Q: What does r2SCAN give for the (110) surface of CoPd3 (P4/mmm) (3.8 Å film)?
A: The net magnetic moment μ is 0.83 μB per atom.

Task: estimate the r2SCAN result for the (10-10) surface of Mg2YPd4Al (R-3m) (3.9 Å film).
Answer: work function φ 3.50 eV

Q: What does r2SCAN give for MoCo3Si4 (R3)?
A: The formation energy per atom is -0.31 eV atom⁻¹.

Task: estimate the r2SCAN+SOC result for the (001) surface of La2Pd2Au3 (C2/m) (6.7 Å film) (remark: doubtful).
Answer: DOS near E$_F$ (about ±0.2 eV) 0.749 states/eV per atom

Q: What does TM give for a bismuth atom occupying a hafnium lattice site (site 2 of 2) in SnHfO$_4$ (Pmmm) (1 in every 4 substituted) (remark: doubtful)?
A: The total spin magnetic moment of the cell is 0.449 μ_B and the largest on-site spin moment is 0.097 μ_B.

Q: What does PBEsol give for Ga$_2$MnMg$_6$ (P$\bar{6}$2m) (remark: not the ground state)?
A: The elastic stiffness constant C$_{13}$ is 23.03 GPa, the elastic stiffness constant C$_{33}$ is 79.56 GPa, the elastic stiffness constant C$_{44}$ is 23.59 GPa, the largest on-site spin moment is 3.087 μ_B, the Poisson's ratio (Hill) is 0.237 and the polycrystalline longitudinal sound velocity is 5.095 km/s.

Q: What does PET-OMat-S (machine-learned potential) give for Ta2Nb2C5 (Cm)?
A: The incompressibility is 242 GPa.

Task: estimate the HSE12 result for Bi$_2$AgPt (P$\bar{3}$m1).
Answer: DOS near E$_F$ (about ±0.2 eV) 0.283 states/eV per atom and ⟨v$_F$⟩ 9.450 10⁵ m/s

Q: What does r2SCAN give for a chlorine atom occupying a carbon lattice site in Ti$_6$CSb$_2$ (P$\bar{6}$2m) (1 in every 6 substituted)?
A: The unit cell dimension a is 7.010 Å, the cell length c is 3.453 Å, the average distance from the dopant site to its 9 nearest neighbors is 2.536 Å and the ΔV/V (per-atom volumes) is 1.092 %.

Task: estimate the r2SCAN result for As substituting for P in hexagonal BiPO4 (P3121) (1 in 6) (remark: doubtful).
Answer: substitution energy 4.07 eV

Task: estimate the PBEsol+DMFT result for Cl substituting for O (site 3 of 3) in CuInO3 (R3m) (1 in 21).
Answer: largest long-lived d-shell local moment in the paramagnetic state 0.231 μ_B and largest instantaneous d-shell magnetic moment 0.917 μ_B

Task: estimate the r2SCAN+SOC result for AgYMg$_4$ (Pmma).
Answer: DOS near E$_F$ (about ±0.4 eV) 0.464 states/eV per atom